First-principles data

Q: What does r²SCAN on HSE06 geometries give for the Mg_Al–H_i center in α-Al2O3 (R-3c, #167) (charge -1, spin 1/2, about C3 symmetry, nucleus: Al with 6 O at 1.88 to 1.97 Å and 1 H at 1.91 Å, 1.91 Å from the atom with the most spin) (remark: this charge is never the stable one; the isotropic part lacks core polarization)?
A: The ²⁷Al isotropic hyperfine coupling constant is -29.6 MHz and the axial hyperfine coupling constant b of ²⁷Al with A∥ = a + 2b is 2.95 MHz.

Task: estimate the PBEsol on HSE06 geometries result for Si on N's site in wurtzite AlN (P63mc) (charge 0, spin 1/2, about C1 symmetry, nucleus: Al with 3 N at 1.87 to 1.88 Å and 1 Si at 2.22 Å, 2.22 Å from the atom with the most spin) (remark: the isotropic part lacks core polarization).
Answer: ²⁷Al isotropic hyperfine coupling constant -11.8 MHz and axial hyperfine coupling constant b of ²⁷Al with A∥ = a + 2b 1.06 MHz